We ran DD-RSH-CAM on the point defect W(Cd) in wurtzite CdSe in #186 (remark: a further charge may be stable) and found that its maximum stable charge state is 2 e and its minimum stable charge state is 0.00 e.